formula & symmetry & system & functional & remark & ⁷⁵As isotropic hyperfine coupling constant a$_{iso}$ [MHz] & ⁷⁵As anisotropic HFCC (A∥ − A$_{iso}$)/2 [MHz] \\
\hline
zinc-blende GaAs & - & Fe$_\text{i}$, charge +2, spin 2, about C3v symmetry, nucleus: As with 1 Fe at 2.48 Å and 4 Ga at 2.51 to 2.55 Å, 2.48 Å from the atom with the most spin, mean of 3 alike & HSE & the isotropic part lacks core polarization; in a test radical the isotropic part was over 25% off the all-electron value & 8.83 & 4.62 \\
4H-SiC & P6$_3$mc & As$_\text{Si}$-F$_\text{C}$, 4H polytype, charge +1, spin 1/2, on the hexagonal site of Si and the quasi-cubic site of C, about C1 symmetry, nucleus: As with 3 C at 1.96 to 2.00 Å, part of the defect, 3.16 Å from the atom with the most spin & DD-PBE0 on HSE06 geometries & the isotropic part lacks core polarization & 815 & 21.7 \\